Simulation summary

RS-DDH gives SrGa2S4 (space group I422, tetragonal) a computed band gap Eg of 4.29 eV. Experimentally, SrGa2S4 (orthorhombic, Fddd) has a band gap of 4.4 eV.